With r²SCANh, we obtain for lithium strontium antimonide (LiSrSb) [Pnma] a computed electronic band gap of 1.44 eV.
Calculations on cesium silver mercury fluoride (Cs2AgHgF6) [P42/mnm] with r²SCAN yield a site magnetic moment (max.) of 0.52 μB, a magnetization of 0.00 T and a magnetic energy difference ΔE = E_other − E_FM (lowest-energy other order) of -1 meV per magnetic atom.
Calculations on ZnPb2TeO6 [R-3] with HSE06 yield a computed min. direct gap of 3.50 eV.
Calculations on AlO(OH) (aluminum oxyhydroxide) [Cm] with PBE0 yield a magnetic moment of 0.00 μ_B/atom.
Calculations on PtBi2O2Br4 [Pnnm] with r²SCAN+rVV10 yield a volumetric mass density of 7.76 g/cm3, an energy relative to the most stable decomposition products of 39 meV per atom and a cohesive energy of 3.46 eV/atom.
Calculations on intermetallic NbCo2Be [Fm-3m] with r²SCAN yield a formation energy per atom of -0.18 eV/atom.
Calculations on KH4BO4 [I-4] (start: r²SCAN) with G0W0 from r²SCAN yield a min. E_g^dir (G0W0, r2SCAN start) of 9.04 eV and an energy difference between the lowest direct and fundamental quasiparticle gaps (G₀W₀, r²SCAN starting point) of 0.00 eV.
With r²SCAN+D4, we obtain for S2O3Br3 [C2] a computed electronic band gap of 1.83 eV.
With r²SCAN+rVV10, we obtain for AcRhTe [P213] a formation energy per atom of -1.00 eV/atom.
With r²SCAN, we obtain for nickel aluminum sulfide (NiAlS2) [Cmmm] a computed electronic band gap of 0.77 eV.
Calculations on rubidium lithium titanium fluoride (Rb2LiTiF6) [Fm-3m] with r²SCAN+U (remark: the magnetic order is undecided) yield a magnetic moment of 0.10 μ_B/atom.
With G0W0 from r²SCAN, we obtain for rubidium lead oxide (Rb2PbO3) [Cmc21] (start: r²SCAN) a min. E_g^dir (G0W0, r2SCAN start) of 3.35 eV and an energy difference between the lowest direct and fundamental quasiparticle gaps (G₀W₀, r²SCAN starting point) of 0.02 eV.